DFT results

fully strained Si0.5Ge0.5 on Si(001), Ge atom (bonded to 2 Si at 2.40 Å and 1 Ge at 2.58 Å; 2.1 Å from the defect's centre; 2.1 Å into the Si0.5Ge0.5 from the interface) at a Ge vacancy (charge 0; 0.7 Å into the Si0.5Ge0.5 from the interface) in a stack by PBEsol ΔSCF on HSE06 geometries (remark: atoms' shifts narrowly missed their lab check; one small model of the interface; includes a wider rearrangement of the stack; atoms move off their sites) -> Ge 2p binding energy shift with respect to the same atom without the defect -0.19 eV, initial-state contribution to the Ge 2p core-level shift relative to the same atom without the defect 0.08 eV, final-state term of ΔE_B(Ge 2p) relative to the same atom in the defect-free model -0.27 eV
O vacancy with added S near the amorphous HfO2/amorphous In2O3 interface, a-HfO2 side of interface 1, d = 5.4 Å by DFT (r2SCAN) (remark: one site in one model; not checked against measurements) -> binding energy E_b referenced to an isolated S atom, positive for a bound state, with the defect charge unchanged at +1 3.92 eV, binding energy E_b referenced to an isolated S atom, positive for a bound state, with the defect charge unchanged at 0 5.76 eV
reaction IrCp(CO)2* → Ir(CO)2* + (Cp)* on Ir(211) precovered with 7.7 CO per nm², simulation cell of 1.82 nm² in the surface plane by r2SCAN+rVV10//rev-vdW-DF2 (remark: the same calculation in rev-vdW-DF2 missed its lab check on clean surfaces' barriers; an adsorbate's ring lies on the surface, and has nearly left its metal; an adsorbed state may be short-lived; the saddle has no imaginary mode on a rigid slab) -> activation energy from the adsorbed reactant 0.04 eV
interstitial H in amorphous In-Ga-Zn oxide (In:Ga:Zn = 10:1:1), Fermi level at the conduction band minimum, against ½H2 by hybrid DFT (HSE06) (remark: a learned potential made the glass; not checked against measurements) -> width (standard deviation) of the distribution of formation energies over sites for charge -1 (hydride centers only at -1) 0.45 eV